First-principles data

rev-vdW-DF2 run on otherwise uncovered (001) face of silicon in its 2×1 reconstruction, band of the bend of GeH bonded to Ge and two Si (2 modes per cell) at the reacting site before the step Cl* + H* → HCl(g) (at the two atoms of one dimer (Ge-Cl and Ge-H)), lateral cell size 2.4 nm² (remark: not checked against measurements) finished: I_IR per cell (E ⊥ surface) = 0.0 km/mol
r²SCAN+rVV10 run on a-SiO₂ (4.1 OH/nm²), band of the antisymmetric N-C stretch of CH3 bonded to N (mixed with the skeletal bend at Si bonded to C, two N and O; rock of CH3 bonded to N; one mode per cell) at the reacting site after the step O-H* + SiMe2(NMe2)2 → O-SiMe(NMe2)2* + CH4, lateral cell size 1.5 nm² (remark: not checked against measurements; one small patch, and a learned potential made the glass; the product may have lower forms) finished: I_IR per cell (E ⊥ surface) = 39 km/mol